DFT results

derived from HSE06, and from the study of self-trapping (r²SCAN+rVV10, with the carrier's self-interaction removed), with any spin-orbit correction predicts that AgAl(CO3)(OH)2 (Imma) has a theoretical separation of the self-trapped hole level from the CBM (any SOC correction included in the gap) of 2.08 eV.

derived from HSE06, and from the study of self-trapping (r²SCAN, with the carrier's self-interaction removed), with any spin-orbit correction predicts that ZnSeO₄ (I4̄) has a theoretical separation of the self-trapped hole level from the CBM (any SOC correction included in the gap) of 3.05 eV.

derived from HSE06, and from the study of self-trapping (r²SCAN, with the carrier's self-interaction removed), with any spin-orbit correction predicts that BiCa₂SbO₆ (R3) has a theoretical separation of the self-trapped hole level from the CBM (any SOC correction included in the gap) of 1.93 eV.

derived from HSE06, and from the study of self-trapping (r²SCAN, with the carrier's self-interaction removed), with any spin-orbit correction gives GaCuCl₄ (I4̄) a theoretical separation of the self-trapped hole level from the CBM (any SOC correction included in the gap) of 3.07 eV.

derived from HSE06, and from the study of self-trapping (r²SCAN+rVV10, with the carrier's self-interaction removed), with any spin-orbit correction gives ScNa₃Cl₆ (P1) a theoretical separation of the self-trapped hole level from the CBM (any SOC correction included in the gap) of 2.23 eV.

derived from HSE06, and from the study of self-trapping (r²SCAN, with the carrier's self-interaction removed), with any spin-orbit correction gives MgSnF4 (P-1) a theoretical separation of the self-trapped hole level from the CBM (any SOC correction included in the gap) of 2.08 eV.

derived from HSE06, and from the study of self-trapping (r²SCAN, with the carrier's self-interaction removed), with any spin-orbit correction gives Al₃Na₄HSi₃O₁₄ (Cc) a theoretical separation of the self-trapped hole level from the CBM (any SOC correction included in the gap) of 1.40 eV.

derived from HSE06, and from the study of self-trapping (r²SCAN, with the carrier's self-interaction removed), with any spin-orbit correction gives CuRb₁₇C₁₈O₁₈N₁₈ (C2) a theoretical separation of the self-trapped hole level from the CBM (any SOC correction included in the gap) of 1.48 eV.

derived from HSE06, and from the study of self-trapping (r²SCAN+rVV10, with the carrier's self-interaction removed), with any spin-orbit correction predicts that Cs6SbTe5O11F7 (P-1) has a theoretical separation of the self-trapped hole level from the CBM (any SOC correction included in the gap) of 1.82 eV.

derived from HSE06, and from the study of self-trapping (r²SCAN, with the carrier's self-interaction removed), with any spin-orbit correction gives K2(NO2)(NO3) (P-1) a theoretical separation of the self-trapped hole level from the CBM (any SOC correction included in the gap) of 1.42 eV.

derived from HSE06, and from the study of self-trapping (r²SCAN, with the carrier's self-interaction removed), with any spin-orbit correction gives Zn₈MgGeF₂₀ (C2/m) a theoretical separation of the self-trapped hole level from the CBM (any SOC correction included in the gap) of 1.33 eV.

derived from HSE06, and from the study of self-trapping (r²SCAN, with the carrier's self-interaction removed), with any spin-orbit correction predicts that Bi₁₆Ge₃Si₉O₄₉ (P1) has a theoretical separation of the self-trapped hole level from the CBM (any SOC correction included in the gap) of 1.40 eV.

derived from HSE06, and from the study of self-trapping (r²SCAN, with the carrier's self-interaction removed), with any spin-orbit correction predicts that Na₁₂Nb₄O₁₇ (Cm) has a theoretical separation of the self-trapped hole level from the CBM (any SOC correction included in the gap) of 2.17 eV.

derived from HSE06, and from the study of self-trapping (r²SCAN+rVV10, with the carrier's self-interaction removed), with any spin-orbit correction gives Rb₃₁GaB₂F₈Br₂₄Cl₆ (Cmm2) a theoretical separation of the self-trapped hole level from the CBM (any SOC correction included in the gap) of 1.72 eV.

derived from HSE06, and from the study of self-trapping (r²SCAN, with the carrier's self-interaction removed), with any spin-orbit correction gives Zn2(NH2)F3 (Pmn21) a theoretical separation of the self-trapped hole level from the CBM (any SOC correction included in the gap) of 2.82 eV.

derived from HSE06, and from the study of self-trapping (r²SCAN+rVV10, with the carrier's self-interaction removed), with any spin-orbit correction gives Ba2SiSe4 (Pnma) a theoretical separation of the self-trapped hole level from the CBM (any SOC correction included in the gap) of 1.68 eV.

derived from HSE06, and from the study of self-trapping (r²SCAN+rVV10, with the carrier's self-interaction removed), with any spin-orbit correction predicts that Rb3Mg3CH3Br8 (Ama2) has a theoretical separation of the self-trapped hole level from the CBM (any SOC correction included in the gap) of 2.03 eV.

derived from HSE06, and from the study of self-trapping (r²SCAN, with the carrier's self-interaction removed), with any spin-orbit correction gives K₃BaC₄N₅O₃ (P1) a theoretical separation of the self-trapped hole level from the CBM (any SOC correction included in the gap) of 2.54 eV.

derived from HSE06, and from the study of self-trapping (r²SCAN, with the carrier's self-interaction removed), with any spin-orbit correction gives K₆Si₂H₅S₄F (P2₁) a theoretical separation of the self-trapped hole level from the CBM (any SOC correction included in the gap) of 2.37 eV.

derived from HSE06, and from the study of self-trapping (r²SCAN+rVV10, with the carrier's self-interaction removed), with any spin-orbit correction gives α-CaSiN₂ a theoretical separation of the self-trapped hole level from the CBM (any SOC correction included in the gap) of 4.13 eV.

derived from HSE06, and from the study of self-trapping (r²SCAN+rVV10, with the carrier's self-interaction removed), with any spin-orbit correction gives Na₂TeO₂F₄ (P4₂/mnm) a theoretical separation of the self-trapped hole level from the CBM (any SOC correction included in the gap) of 1.83 eV.

derived from HSE06, and from the study of self-trapping (r²SCAN+rVV10, with the carrier's self-interaction removed), with any spin-orbit correction predicts that TiGe2F8 (P21/c) has a theoretical separation of the self-trapped hole level from the CBM (any SOC correction included in the gap) of 0.94 eV.

derived from HSE06, and from the study of self-trapping (r²SCAN+rVV10, with the carrier's self-interaction removed), with any spin-orbit correction predicts that Ca10(AsO4)6(O2) (P1) has a theoretical separation of the self-trapped hole level from the CBM (any SOC correction included in the gap) of 1.26 eV.

derived from HSE06, and from the study of self-trapping (r²SCAN, with the carrier's self-interaction removed), with any spin-orbit correction predicts that Al₃Rb₃Cs₆H₄F₁₄ (Immm) has a theoretical separation of the self-trapped hole level from the CBM (any SOC correction included in the gap) of 2.06 eV.

derived from HSE06, and from the study of self-trapping (r²SCAN+rVV10, with the carrier's self-interaction removed), with any spin-orbit correction predicts that BaCN2 (I4/mcm) has a theoretical separation of the self-trapped hole level from the CBM (any SOC correction included in the gap) of 3.05 eV.

derived from HSE06, and from the study of self-trapping (r²SCAN, with the carrier's self-interaction removed), with any spin-orbit correction gives BeHgF₄ (P2₁/c) a theoretical separation of the self-trapped hole level from the CBM (any SOC correction included in the gap) of 0.81 eV.

derived from HSE06, and from the study of self-trapping (r²SCAN, with the carrier's self-interaction removed), with any spin-orbit correction gives Ti₂K₂O₃Se₂ (C2/m) a theoretical separation of the self-trapped hole level from the CBM (any SOC correction included in the gap) of 1.45 eV.

derived from HSE06, and from the study of self-trapping (r²SCAN+rVV10, with the carrier's self-interaction removed), with any spin-orbit correction predicts that NaKSbAsF₁₀ (P1̄) has a theoretical separation of the self-trapped hole level from the CBM (any SOC correction included in the gap) of 0.45 eV.

derived from HSE06, and from the study of self-trapping (r²SCAN, with the carrier's self-interaction removed), with any spin-orbit correction gives Ba6Zn6Ge6O23(O2) (P1) a theoretical separation of the self-trapped hole level from the CBM (any SOC correction included in the gap) of 1.52 eV.

derived from HSE06, and from the study of self-trapping (r²SCAN+rVV10, with the carrier's self-interaction removed), with any spin-orbit correction gives ScNa₃Br₆ (P2₁/c) a theoretical separation of the self-trapped hole level from the CBM (any SOC correction included in the gap) of 2.42 eV.

derived from HSE06, and from the study of self-trapping (r²SCAN, with the carrier's self-interaction removed), with any spin-orbit correction gives Zn₂K₄OS₃ (Cm) a theoretical separation of the self-trapped hole level from the CBM (any SOC correction included in the gap) of 2.11 eV.

derived from HSE06, and from the study of self-trapping (r²SCAN+rVV10, with the carrier's self-interaction removed), with any spin-orbit correction gives K₂SbOF₅ (P3₁) a theoretical separation of the self-trapped hole level from the CBM (any SOC correction included in the gap) of 1.99 eV.